First-principles data

1. monoclinic ZrO2 [P21/c], Nb(Zr)–C(O) center, charge +3, at a 3-fold site of O, C1 symmetry, local vibrational mode: the only one: HSE06 at r²SCAN's lattice (remark: its lab check passed, but had no case like this) ν_harm 963 cm^-1
2. fluorinated monoclinic HfO2(-111), with 18.3 F per nm², surface Hf atom (bonded to 3 O, 4 F and H; 2.2 Å below the adsorbate-free surface's top heavy atom) beside intact adsorbed SiH3(NiPr2), coverage 0.76 per nm²: HSE06 ΔSCF on r²SCAN+rVV10 geometries (remark: its lab check passed, but had no case like this; the surface is metastable, as it has a lower form; a bond of the surface opens; less sure, as electrons probably drifted into a level that the hole pulls down; less sure for a transition metal in a compound) Hf 4f7/2 binding energy shift relative to the substrate peak 0.67 eV
3. Rh(CH2CHCHCH2) + O → Rh(CH2CHCHCH) + OH reaction with all species adsorbed on Rh(100): r²SCAN+rVV10//rev-vdW-DF2 (remark: this method puts whole depositions too far uphill) energy change of the surface reaction, each species adsorbed on its own -0.12 eV
4. Co(tmeda)Cl2 adsorbed on Co/Si-terminated CoSi2(110), tmeda: tetramethylethylenediamine: RPBE//rev-vdW-DF2 (remark: the same calculation in rev-vdW-DF2 missed its lab check; some starts fell apart, so it may be short-lived) adsorption energy, with more negative values meaning stronger binding -0.07 eV, ΔE_form, energy zero set by solid Co and CH4, NH3, HCl and H2 gases 6.60 eV